Simulation summary

Crystal; Space group; Case; Functional; Remark; Quadrupole coupling eQVzz/h of ¹⁷O [MHz]
monoclinic HfO2; -; F–F complex (FO–FO), charge -1, spin 1/2, on the O site with 3 Hf at a mean 2.08 Å and the O site with 3 Hf at a mean 2.08 Å, about C1 symmetry, nucleus: O with 4 Hf at 2.13 to 2.19 Å, 2.18 Å from the atom with the most spin; PBEsol on HSE06 geometries; the sign means little, as η is near 1; -1.11
tetragonal HfSiO4; I41/amd; oxygen–hafnium divacancy (VO–VHf), charge -3, spin 1/2, about Cs symmetry, nucleus: O with 1 Si at 1.63 Å and 2 Hf at 2.12 to 2.29 Å, 3.31 Å from the atom with the most spin, mean of 2 alike; r2SCAN on HSE06 geometries; the sign means little, as η is near 1; 2.80